According to DFT (r2SCAN), the Ag$_{4}$TeS$_{5}$ (110) surface (#87) (top layer Ag, then S, S, Ag and TeS) has an outward relaxation of surface Ag atoms relative to the slab center of -0.17 Å.
According to DFT (r2SCAN), the WIn$_{6}$O$_{12}$ (0001) surface (#148) (top layer 3 O, then 3 O and 3 In) has an outward relaxation of surface O atoms relative to the slab center of -0.01 Å.
According to DFT (r2SCAN), the L21 InZrPd$_{2}$ (111) surface (top layer half a plane of In, then Pd) has an outward relaxation of surface In atoms relative to the slab center of -0.17 Å.
According to DFT (r2SCAN), the ThPS (100) surface (#129) (top layer half a plane of ThPS, then ThPS) has an outward relaxation of surface Th atoms relative to the slab center of -0.33 Å, an outward relaxation of surface P atoms relative to the slab center of 0.15 Å and an outward relaxation of surface S atoms relative to the slab center of -0.06 Å.
According to DFT (r2SCAN), the Ag$_{2}$Ca$_{3}$Sr$_{2}$ (20$\bar{1}$) surface (#12) (top layer Sr, then Ca) has an outward relaxation of surface Sr atoms relative to the slab center of -0.23 Å.
According to DFT (r2SCAN), the Pd$_{3}$CaO$_{4}$ (110) surface (#223) (top layer half a plane of CaO$_{2}$, then Pd) has an outward relaxation of surface Ca atoms relative to the slab center of -0.13 Å and an outward relaxation of surface O atoms relative to the slab center of -0.08 Å.
At the DFT (r2SCAN) level, the GaZrPd$_{2}$ (111) surface (#225) (top layer half a plane of Ga, then Pd) shows an outward relaxation of surface Ga atoms relative to the slab center of -0.33 Å.
At the DFT (r2SCAN) level, the (100) surface of C15 TaV2 (Fd-3m) (ending in half a plane of V over Ta) shows an outward relaxation of surface V atoms relative to the slab center of -0.12 Å.
According to DFT (r2SCAN), the (101) surface of Cd2GeAs4 (Pnma) (ending in 2 Cd over As) has an outward relaxation of surface Cd atoms relative to the slab center of -1.04 Å.
At the DFT (r2SCAN) level, the BaNb$_{2}$O$_{11}$P$_{2}$ (0001) surface (#167) (top layer half a plane of Ba, then O) shows an outward relaxation of surface Ba atoms relative to the slab center of -0.41 Å.
At the DFT (r2SCAN) level, the (20-1) surface of Hf5S8 (C2/m) (ending in half a plane of Hf over 4 S) shows an outward relaxation of surface Hf atoms relative to the slab center of -0.44 Å.
According to DFT (r2SCAN), the ZrSc$_{2}$N$_{3}$ (001) surface (#71) (top layer half a plane of ZrN, then ScN) has an outward relaxation of surface N atoms relative to the slab center of -0.12 Å and an outward relaxation of surface Zr atoms relative to the slab center of -0.22 Å.